## rhombohedral Fe7O8 in R-3m, -3% strain applied along the [0001] axis
PET-OMat-S (machine-learned potential) results
volume: 10.8 Å³ per atom

## monoclinic CrCuO8V2 in C2/m
PBE+U results
magnetic moment: 0.08 μB per atom

## TiCrO4 in Pmn21
DFT-PBEsol results
calculated band gap: 0.00 eV

## monoclinic NbSe4V in P2_1/c, ferromagnetic order
DFT (r2SCAN) results
density of states within about 0.4 eV of the Fermi level: 0.401 states/eV per atom
spin polarisation near the Fermi level: 60.79 %
largest spin moment on one atom: 1.653 μB